Computed values

compound, system, functional, remark, H(TS) − ΣH(isolated starting reactants) at 298 K for step 1 of 2 on the singlet path [kJ mol⁻¹]
the gas-phase reaction Si(OCH3)3(CH2CH2CH3) + cyclo[NHSiH2NHSiH2] → Si(OCH3)2(CH2CH2CH3)(NHSiH2NHSiH2OCH3), second reactant: a molecular model of a silazane ring of two Si; surface modeled: silicon nitride, PW6B95-D3(BJ)//ωB97X-D3(BJ), not checked against measurements; a structure keeps a stray imaginary mode; a lower saddle may exist, 15.2
gas-phase reaction Ru(cyclo[CHCHCHCHN])(EtCp) + SiH(OSiH3)3 → RuH(cyclo[CHCHCHCHN]) + Si(OSiH3)3(cyclo[C(CH2CH3)CHCHCHCH]), second reactant: a molecular model of a hydride; surface modeled: silica, r2SCAN-D4//ωB97X-D3(BJ), not checked against measurements, 77.1